Q: What does r²SCAN+rVV10 give for Nb₂IrTe₆ (P-31m, #162) (nonmagnetic calculation)?
A: The crystallographic density Dx is 7.69 g/cm³, the cohesive energy per atom is 4.35 eV/atom and the density of states at the Fermi level is 0.861 per eV per atom.